DFT results

According to r²SCAN+rVV10 on rescaled PBEsol geometries, H atom adsorption on the (111) surface of cobalt (Co) in Fm3̄m (non-reconstructed (332) vicinal, 11.3 Å terraces separated by close-packed type-B steps with triangular microfacets, H occupying fcc step sites 7.3 Å apart along the step, each binding 2 Co on the step edge and 1 in the terrace) has a magnetic moment on the H atom of 0.0 μ_B.